Computed values

1. Rb2Cd3ZnF12 in R-3m: r²SCAN Cd atomic magnetic moment μ(Cd) 0.11 Bohr magnetons, Zn atomic magnetic moment μ(Zn) 0.26 Bohr magnetons
2. ScNiIrSn in F-43m: r²SCAN Pugh ratio (K/G) 3.56, longitudinal elastic wave velocity (v_l) 4.61 km s⁻¹, transverse sound velocity 2.09 km s⁻¹, mean acoustic wave velocity 2.35 km s⁻¹, Debye characteristic temperature 278 K, amorphous limit of the lattice thermal conductivity 0.77 W/(m·K)
3. Mg5Au4Al4 in I4/m: r²SCAN formation energy from the elements -0.43 eV atom⁻¹
4. YSc5Rh6 in Cmmm: r²SCAN average Bader charge of Y 1.58 e, average Bader charge of Sc 1.58 e, average Bader charge of Rh -1.58 e
5. La2Sc2O in P4/mmm: r²SCAN La-site V_zz -12.4 ×10²¹ V/m², electric field gradient asymmetry η at the lanthanum nucleus 0.58, abs(C_Q) for La 61.9 MHz, highest ν_NQR(La) 12.8 MHz, O-site V_zz -2.45 ×10²¹ V/m², electric field gradient asymmetry η at the oxygen nucleus 0.00
6. TlPaBr6 in C2/m: r2SCAN+rVV10 Tl-site V_zz -6.59 ×10²¹ V/m², electric field gradient asymmetry η at the thallium nucleus 0.49, Pa-site V_zz -3.18 ×10²¹ V/m², electric field gradient asymmetry η at the protactinium nucleus 0.24
7. Ni2RhIr in Cm: r²SCAN saturation magnetisation μ_0M_s 0.38 T, spin polarization of the density of states at the Fermi level -5 %
8. In3Sn4Bi in Pmn2_1: r²SCAN average Bader volume of In 26.6 Å3, average Bader volume of Sn 29.0 Å3, average Bader volume of Bi 33.0 Å3